DFT results

ωB97M-V/SMD//B3LYP-D4 with no outer waters gives [RuO2(C3H3O4)(OH)(H2O)] in water (trigonal bipyramidal, triplet, ligand bound by 1 carboxyl O, protonated at carboxyl O; ligand, in any protonation state: malonate) a Wiberg bond index between Ru and the carboxyl O of the ligand of 0.44, a minimum Wiberg index of the Ru=O bonds of 1.49, a highest Wiberg bond index between ruthenium and an oxo oxygen of 1.50, a Ru–hydroxido Wiberg BO of 0.70 and a Wiberg bond index for Ru–O(aqua) of 0.27.